* HfSeS in P3m1, trigonal: r2SCAN+D4 computed energy gap of a single layer in vacuum 1.19 eV